DFT results

Compound  Space group  Case  Method  Remark  Result
orthorhombic dinickel silicide  Pnma, #62  freestanding 0.74 nm (100) film, 18 atomic planes thick, nickel outermost on each side, initially 0.63 Å from the nickel plane beneath  r2SCAN  not checked against measurements  energy ΔE above the bulk crystalline phase (T = 0 K) 0.355 eV per atom; excess energy per unit nominal surface area at 0 K 1.98 J/m²
tetragonal titanium trialuminide  I4/mmm, #139  free-standing [110] nanowire (d = 0.94 nm), D022, Al18Ti6 per repeat unit, i.e. 24 atoms  RPBE on rescaled r2SCAN geometries  not checked against measurements  energy ΔE above the bulk crystalline phase (T = 0 K) 0.669 eV per atom; excess energy per unit nominal surface area at 0 K 1.57 J/m²
hexagonal vanadium disilicide  P6222, #180  freestanding 0.41 nm (10-11) film, 9 atomic planes thick, silicon outermost on each side, initially 0.60 Å from the silicon plane beneath  RPBE on rescaled r2SCAN geometries  not checked against measurements  energy per atom relative to the bulk crystal at 0 K (excess atoms referenced to diamond-structure Si) 0.704 eV per atom; excess energy normalized by nominal surface area (T = 0 K, extra atoms referred to diamond-phase Si) 1.80 J/m²
cubic iridium  Fm-3m, #225  freestanding 3.95 nm (110) film, thickness of 29 atomic planes  RPBE on rescaled r2SCAN geometries  not checked against measurements  energy ΔE above the bulk crystalline phase (T = 0 K) 0.121 eV per atom; excess energy per unit nominal surface area at 0 K 2.62 J/m²
Mo2N  I41/amd  free-standing 0.93 nm diameter [100] nanowire, 24 atoms per repeat, as Mo16N8  RPBE on rescaled r2SCAN geometries  not checked against measurements  energy ΔE above the bulk crystalline phase (T = 0 K) 0.621 eV per atom; excess energy per unit nominal surface area at 0 K 1.90 J/m²
tetragonal diplatinum silicide  I4/mmm, #139  freestanding 0.81 nm (112) film, thickness of 4 atomic planes  r2SCAN  not checked against measurements  energy ΔE above the bulk crystalline phase (T = 0 K) 0.367 eV per atom; excess energy per unit nominal surface area at 0 K 1.55 J/m²
orthorhombic Ru2Si  Pnma, #62  freestanding 0.2 nm (010) film, number of atomic layers N = 1  r2SCAN  not checked against measurements; magnetic here, unlike the bulk, perhaps spuriously  energy ΔE above the bulk crystalline phase (T = 0 K) 1.906 eV per atom; excess energy per unit nominal surface area at 0 K 2.35 J/m²
hexagonal tantalum disilicide  P6222, #180  freestanding 0.78 nm (10-11) film, 20 atomic planes thick, silicon outermost on each side, initially 0.67 Å from the silicon plane beneath  RPBE on rescaled r2SCAN geometries  not checked against measurements  energy per atom relative to the bulk crystal at 0 K (excess atoms referenced to diamond-structure Si) 0.431 eV per atom; excess energy normalized by nominal surface area (T = 0 K, extra atoms referred to diamond-phase Si) 1.83 J/m²
cubic AlSc  Pm-3m, #221  freestanding 1.85 nm (111) film, 19 atomic layers, symmetric Al termination  PBEsol on rescaled r2SCAN geometries  not checked against measurements  E − E_bulk per atom (0 K, μ of excess atoms set to that of metallic Al) 0.210 eV per atom; nominal-area surface energy γ (0 K, excess atoms at the chemical potential of bulk Al metal) 1.65 J/m²
cubic triniobium aluminide  Pm-3n, #223  freestanding 0.2 nm (100) film, 1-layer slab, top and bottom faces Al/Nb-terminated  r2SCAN  not checked against measurements; magnetic here, unlike the bulk, perhaps spuriously  E − E_bulk per atom (0 K, μ of excess atoms set to that of metallic Al) 2.627 eV per atom; nominal-area surface energy γ (0 K, excess atoms at the chemical potential of bulk Al metal) 2.33 J/m²
trigonal tantalum heminitride  P-3m1, #164  freestanding 2.45 nm (0001) film, 15 atomic planes, both surfaces ending in Ta 1.26 Å above the adjacent N plane as cut  r2SCAN  not checked against measurements  energy ΔE above the bulk crystalline phase (T = 0 K) 0.210 eV per atom; excess energy per unit nominal surface area at 0 K 3.09 J/m²
hexagonal titanium  P63/mmc, #194  freestanding 2.9 nm (10-11) film, 26 atomic layers, Ti termination top and bottom, bulk-truncated d_12 = 0.37 Å  RPBE on rescaled r2SCAN geometries  not checked against measurements  energy ΔE above the bulk crystalline phase (T = 0 K) 0.134 eV per atom; excess energy per unit nominal surface area at 0 K 1.76 J/m²
tetragonal titanium monoaluminide  P4/mmm, #123  freestanding 1.83 nm (110) film, hkl in the 4-atom cell basis, number of atomic layers = 13, both surfaces terminated by Al  r2SCAN  not checked against measurements; magnetic here, unlike the bulk, perhaps spuriously  E − E_bulk per atom (0 K, μ of excess atoms set to that of metallic Al) 0.145 eV per atom; nominal-area surface energy γ (0 K, excess atoms at the chemical potential of bulk Al metal) 1.32 J/m²
WSi2  I4/mmm  free-standing 2.04 nm diameter [100] nanowire, 78 atoms per repeat, as W26Si52  PBEsol on rescaled r2SCAN geometries  not checked against measurements  energy ΔE above the bulk crystalline phase (T = 0 K) 0.483 eV per atom; excess energy per unit nominal surface area at 0 K 2.94 J/m²
PdSi  Pnma  free-standing 1.68 nm thick (100) film, 24 atomic layers, both faces Si-terminated and cut 0.97 Å above the next Pd layer  PBEsol on rescaled r2SCAN geometries  not checked against measurements  energy ΔE above the bulk crystalline phase (T = 0 K) 0.196 eV per atom; excess energy per unit nominal surface area at 0 K 1.80 J/m²
tetragonal HfAl3  I4/mmm, #139  freestanding 1.99 nm (001) film, D0₂₂ structure, 9 atomic layers, Al-terminated on both faces  r2SCAN  not checked against measurements  E − E_bulk per atom (0 K, μ of excess atoms set to that of metallic Al) 0.145 eV per atom; nominal-area surface energy γ (0 K, excess atoms at the chemical potential of bulk Al metal) 1.36 J/m²